compound	symmetry	system	functional	calculated band gap [eV]	measured
scheelite-type CrO$_{4}$Sr	-	-	MS1	2.85	CrO4Sr (P21/c): band gap 2.44 eV
(110)-oriented AsBa$_{2}$ surface	Fm$\bar{3}$m	10.9 Å thick film	DFT (PBEsol)	0.00	-
Ba$_{4}$CaTe$_{5}$	-	slab model of the (11$\bar{2}$0) surface, ~10 Å thick ({110} of the parent cubic lattice), outermost Ba replaced by Pb	hybrid DFT (HSE06)	1.37	-
Ir$_{4}$Sn$_{6}$Zr	-	slab model of the (001) surface, thickness ≈ 10 Å, indices referred to the ordered cell	hybrid DFT (HSE06)	0.00	-
MoCrAs2P2	Cm	-	DFT (PBEsol)	0.00	-
KScTe2	Cmcm	-	BLYP	0.90	-
AlFe$_{3}$Ni$_{4}$	I4/mmm	-	HISS	0.00	-
H$_{4}$NpY	P4/mmm	-	DFT-LDA	0.00	-